{"compound": "Cu on W(110)-supported pseudomorphic bilayer Ta (one adatom)", "method": "RPBE", "remark": "the same calculation in r2SCAN+rVV10 missed its lab check on metal adatoms; the added element's arrangement is assumed", "energy change on adsorbing an isolated atom on the surface (negative if bound) [eV]": -3.280}
{"compound": "single adatom of Ru on Mo(110) with one quarter of its top-layer sites taken by Pb", "method": "DFT-PBEsol", "remark": "the same calculation in r2SCAN+rVV10 missed its lab check on metal adatoms; the adatom is metastable, as it's lower once it enters or rearranges the surface; the added element's arrangement is assumed", "energy change on adsorbing an isolated atom on the surface (negative if bound) [eV]": -6.321}